Simulation summary

BiCl3 (Pnma) / r²SCAN+D4 / magnitude of the lattice energy 118.2 kJ/mol
cubic GeH4 (I-43m, No. 217) / r²SCAN+D4 / magnitude of the lattice energy 15.3 kJ/mol
tetragonal Si5H8Cl4 (I-4, No. 82) / r²SCAN+D4 / magnitude of the lattice energy 100.1 kJ/mol
HgSi2F6 (P21/c) / r²SCAN+D4 / magnitude of the lattice energy 101.2 kJ/mol
BiAsBr5Cl (P-1) / r²SCAN+D4 / magnitude of the lattice energy 213.3 kJ/mol
monoclinic C12N8S2 (C2/m, No. 12) / r²SCAN+D4 / magnitude of the lattice energy 171.6 kJ/mol / lattice energy without the van der Waals correction 94.2 kJ/mol
monoclinic As2O2Cl6 (P2_1/c, No. 14) / r²SCAN+D4 / magnitude of the lattice energy 86.4 kJ/mol
monoclinic SbF5 (C2/m, No. 12) / r²SCAN+D4 / magnitude of the lattice energy 81.7 kJ/mol
CNCl3 (Cmc21) / r²SCAN+D4 / magnitude of the lattice energy 43.2 kJ/mol / lattice energy without the van der Waals correction 19.7 kJ/mol
monoclinic POF3 (P2_1/c, No. 14) / r²SCAN+D4 / magnitude of the lattice energy 37.8 kJ/mol
SiH2Br2 (Aea2) / r²SCAN+D4 / magnitude of the lattice energy 35.6 kJ/mol